DFT results

Calculations on the point defect La$_\text{Zr}$ in monoclinic zirconia (charge +2, spin 3/2, about C1 symmetry, nucleus: Zr with 7 O at 2.01 to 2.35 Å, 7.51 Å from the atom with the most spin) with HSE06 (remark: a lower, rearranged state exists) yield an e²qQ/h (⁹¹Zr) of -43.7 MHz, a η of 0.16, a Voronoi spin population of the atom of -0.015 electrons, a s contribution to the site's PAW-sphere spin magnetisation of -0.003 electrons and an integrated d spin density inside the atomic PAW sphere of -0.012 electrons.